Calculated properties

crystal	system	functional	remark	result
thermal ALD of ZrSi2 on Si-terminated ZrSi2(021) (axes c < a < b) from Zr(CH3O)(MeCp)2(CH3), then SiCl4, then H2	doses: 10 Pa for 2 s then 100 Pa for 10 s then 100 Pa for 10 s, with 5 s purges	a mean-field microkinetic model on r2SCAN+rVV10//rev-vdW-DF2 (worse than guessing on published processes)	this model missed its lab check; the model has no sink for the precursor's carbon, so any that stays limits growth; some by-products' volatility is assumed; no growth of ZrSi2, with solid SiC favoured; that may be false, as this functional puts deposition too far uphill	net Si GPC at 100 °C 0.00 atoms/nm²; net Zr GPC at 100 °C 0.00 atoms/nm²; net Si GPC at 200 °C 0.00 atoms/nm²; net Zr GPC at 200 °C 0.00 atoms/nm²; net Si GPC at 300 °C 0.00 atoms/nm²; net Zr GPC at 300 °C 0.00 atoms/nm²
thermal ALD of Ti5Si3 on Si/Ti-terminated Ti5Si3(0001) from Ti(N(CH3)2)2Cl2, then SiH2I2	doses: 10 Pa for 2 s then 100 Pa for 10 s, with 5 s purges	a mean-field microkinetic model on rev-vdW-DF2 (worse than guessing on published processes)	this model missed its lab check; growth from the precursor alone may be false; the model has no sink for the precursor's carbon, so any that stays limits growth; some by-products' volatility is assumed; etching; that may be false, as this functional puts deposition too far uphill; etching may be this functional's error	net Si GPC at 300 °C -0.30 atoms/nm²; net Ti GPC at 300 °C -0.49 atoms/nm²
thermal ALD of TiSi$_2$ by sequential TiCl$_4$ and then SiH$_3$CH$_3$ exposures on Si/Ti-terminated C54-type TiSi$_2$(131) (axes ordered a < b < c)	doses: 10 Pa for 2 s then 100 Pa for 10 s, with 5 s purges	a mean-field microkinetic model on RPBE//rev-vdW-DF2 (worse than guessing on published processes)	this model missed its lab check; some by-products' volatility is assumed; saturation is unsure, as dense layers rebuild the surface; etching, with solid C favoured; that may be false, as this functional puts deposition too far uphill; the amount may depend on the film's assumed reach; etching may be this functional's error	net Si GPC at 400 °C -1.3 atoms/nm²; net Ti GPC at 400 °C -0.65 atoms/nm²